Calculated properties

amorphous multicomponent oxide with In, Ga and Zn cations in a mole ratio of 1:3:2, O atom (bonded to 2 Ga and 1 Zn; 3.16 Å from the defect) at an O vacancy (charge +2; the missing O was bonded to 2 Ga and 1 Zn; nearest metals Ga at 2.3 Å, Zn at 2.7 Å, Ga at 3.2 Å, Ga at 3.4 Å and Zn at 3.5 Å) by LAK on r2SCAN geometries (remark: such values missed their lab check; a learned potential made the glass) -> C_Q (e²qQ/h) of ¹⁷O 5.17 MHz
V$_{3}$B$_{2}$ (space group P4/mbm) by rev-vdW-DF2 (remark: not checked against measurements) -> temperature-dependent free energy of formation evaluated at 200 °C in the harmonic approximation -0.704 eV atom⁻¹, temperature-dependent free energy of formation evaluated at 300 °C in the harmonic approximation -0.697 eV atom⁻¹, temperature-dependent free energy of formation evaluated at 400 °C in the harmonic approximation -0.690 eV atom⁻¹
the reaction Ir(CH2CHCH2)3(g) + Al(C2H5)3(g) → IrAl(s) + 15/2 C2H4(g) by optB88-vdW//rev-vdW-DF2 (remark: this method missed its lab check, putting depositions too far uphill) -> ΔE$_{el}$ for the reaction 0.58 eV, reaction free energy at 200 °C with each gas at 1 bar -3.70 eV, reaction free energy at 300 °C with each gas at 1 bar -4.52 eV, reaction free energy at 400 °C with each gas at 1 bar -5.32 eV
wz-ZnO with a cation-site Ca concentration of 8.33%, (0001) growth plane, -1% biaxial strain, disorder represented by a single quasi-random Zn$_{44}$Ca$_{4}$O$_{48}$ supercell by r2SCAN meta-GGA (remark: not checked against measurements) -> square of the thickness-mode electromechanical coupling factor k$_{t}$ 8.4 %